{"compound": "VPd2Au", "space_group": "R-3m", "method": "MS-B86bl", "remark": "doubtful: it includes the strain energy of another functional's geometry", "energy per atom referenced to the P4/mmm structure [meV atom⁻¹]": 70.70}
{"compound": "PdCo2PtSn2", "space_group": "P3m1", "method": "r2SCAN meta-GGA", "volume [Å³ per atom]": 15.8}
{"compound": "CoTa2Ge2", "space_group": "C2/m", "method": "MACE-MPA-0 (machine-learned potential)", "ΔHf [eV/atom]": -0.27}
{"compound": "CuSnZn2O4", "space_group": "Imm2", "method": "PBEsol+DMFT", "max. long-lived d moment (PM state) [Bohr magnetons]": 0.839, "largest instantaneous d-electron local moment [Bohr magnetons]": 0.937}
{"compound": "FePt3Cu2", "space_group": "P4/mmm", "method": "WC", "average DOS within approximately ±0.2 eV of the Fermi level [states/eV per atom]": 0.544, "degree of spin polarisation around EF [%]": -45.33, "highest spin magnetic moment among all atomic sites [Bohr magnetons]": 3.190}
{"compound": "Pb2Ge2SSe3", "space_group": "Cmmm", "method": "PET-OMat-S (machine-learned potential)", "remark": "without LO-TO splitting", "highest phonon wavenumber at q = 0 (without LO–TO splitting) [cm-1]": 210}
{"compound": "Sr3PSb", "space_group": "Pmmn", "method": "r2SCAN meta-GGA", "calculated VBM–CBM gap [eV]": 1.14}
{"compound": "Sr2Sc2O5", "space_group": "P4/mmm", "system": "-0.75% biaxial strain in the (100) plane", "method": "DFT (PBEsol)", "volume [Å³ per atom]": 14.1}
{"compound": "NiZn2Al", "space_group": "P63/mmc", "method": "PET-OMat-S (machine-learned potential)", "volume [Å³ per atom]": 14.0}
{"compound": "CsLiTeSe", "space_group": "P3m1", "method": "r2SCAN meta-GGA", "ΔHf [eV/atom]": -0.91}
{"compound": "C12H12F12", "space_group": "P-1", "method": "r²SCAN+rVV10", "ΔHf [eV/atom]": -0.92}
{"compound": "MnFeSn", "space_group": "Pnma", "method": "r2SCAN meta-GGA", "remark": "doubtful", "isotropic shear modulus μ (Hill approximation) [GPa]": 53.12, "Hill-averaged Young's modulus [GPa]": 134.8, "Poisson's ratio from the Hill-averaged bulk and shear moduli": 0.269, "longitudinal wave velocity of the polycrystalline aggregate [km s⁻¹]": 4.613, "polycrystalline shear wave velocity [km s⁻¹]": 2.594, "Debye characteristic temperature from elastic data [K]": 340.4}
{"compound": "Zn2SnPbW2O12", "space_group": "P-3", "method": "DFT-LDA", "calculated minimum vertical band gap [eV]": 1.458}
{"compound": "C8H6N2O2S4", "space_group": "P-1", "system": "at 1.5 GPa", "method": "r²SCAN+rVV10", "mh* (harmonic average over directions) [mₑ]": 0.589}
{"compound": "Mg4CdS4Te", "space_group": "I4/m", "method": "r2SCAN meta-GGA", "volume [Å³ per atom]": 19.9}
{"compound": "ScAl2P6", "space_group": "P6/mmm", "method": "r2SCAN meta-GGA", "optical reflectivity at a wavelength of 589 nm [%]": 53.68, "refractive index at 589 nm": 3.947, "Im(ñ) at 589 nm": 3.100, "refractive index at 193 nm": 1.123, "Im(ñ) at 193 nm": 2.345}
{"compound": "Ni2Fe3Co2", "space_group": "Imm2", "method": "r2SCAN meta-GGA", "remark": "doubtful: it relaxed to a cell whose proportions differ from the given one's by over 8%", "magnetic moment [μB per atom]": 1.96}
{"compound": "β-SnS", "space_group": "Cmcm", "system": "+1.6% uniaxial strain along [010], other dimensions held", "method": "SCAN", "E_onset (α = 10 μm⁻¹) [eV]": 1.491, "optical reflectivity at a wavelength of 589 nm [%]": 49.46, "refractive index at 589 nm": 5.136, "Im(ñ) at 589 nm": 1.732, "refractive index at 193 nm": 1.254, "Im(ñ) at 193 nm": 2.097, "experiment": "unstrained SnS (orthorhombic): refractive index = 3.6 (single crystal, infrared, extrapolated to zero wavelength, excluding lattice and free-carrier parts, infrared reflection)"}
{"compound": "As2AlN3", "space_group": "Cm", "method": "DFT (PBEsol)", "density [g/cm³]": 4.667, "average nearest-neighbor distance ⟨dNN⟩ [Å]": 1.889, "lattice parameter a [Å]": 11.66, "b-axis length [Å]": 3.043, "c-axis lattice parameter [Å]": 9.071, "β angle of the conventional unit cell [°]": 104.7}
{"compound": "Sc2GaAlN4", "space_group": "P4mm", "method": "r2SCAN meta-GGA", "mh* (harmonic average over directions) [mₑ]": 0.389}
{"compound": "MgRuIrSn", "space_group": "F-43m", "method": "DFT-LDA", "ΔHf [eV/atom]": -0.27}
{"compound": "Sn2TaTe6", "space_group": "C2/m", "method": "DFT-LDA", "average DOS within approximately ±0.2 eV of the Fermi level [states/eV per atom]": 0.457}
{"compound": "Ir3CuAl4", "space_group": "P2/m", "method": "M06-SX", "average DOS within approximately ±0.2 eV of the Fermi level [states/eV per atom]": 0.231}
{"compound": "SnGe2S4Te2", "space_group": "Cm", "method": "r2SCAN meta-GGA", "calculated VBM–CBM gap [eV]": 0.00}
{"compound": "Ba3NaMg4", "space_group": "P4/mmm", "method": "DFT (PBEsol)", "ΔHf [eV/atom]": 0.00}
{"compound": "RePdO4", "space_group": "P21/c", "method": "SevenNet-l3i5 (machine-learned potential)", "bulk modulus B0 [GPa]": 118}
{"compound": "NaCdBr3", "space_group": "R-3", "method": "DFT (PBEsol)", "bulk modulus B0 [GPa]": 25}
{"compound": "CaZrO3", "space_group": "I4/mcm", "method": "HSE06 hybrid DFT", "density [g/cm³]": 4.527, "average nearest-neighbor distance ⟨dNN⟩ [Å]": 2.155, "lattice parameter a [Å]": 5.657, "c-axis lattice parameter [Å]": 8.220, "average Ca-site bond length (8 nearest neighbors) [Å]": 2.659, "experiment": "CaZrO3 (perovskite type, Pnma): density = 4.621 g/cm³ (X-ray cell volume)"}
{"compound": "NaAgI6", "space_group": "P-1", "system": "+0.75% biaxial strain in the (001) plane", "method": "DFT (PBEsol)", "conduction-band effective mass [mₑ]": 0.80}
{"compound": "La3Cu2Zn4", "space_group": "C2/m", "method": "SOGGA11", "average DOS within approximately ±0.2 eV of the Fermi level [states/eV per atom]": 0.862}
{"compound": "tau-MnAl", "space_group": "P4/mmm", "method": "r2SCAN meta-GGA", "lattice parameter a [Å]": 2.717, "c-axis lattice parameter [Å]": 3.640, "density [g/cm³]": 5.063, "average nearest-neighbor distance ⟨dNN⟩ [Å]": 2.646, "experiment": "a = 2.77, c = 3.54 Å (τ, tetragonally distorted CsCl type); MnAl (τ (L1_0), P4/mmm): density = 5.2 g/cm³"}
{"compound": "CeIrAl4Ga2", "space_group": "P4/mmm", "method": "PBEsol+SOC", "calculated VBM–CBM gap [eV]": 0.00}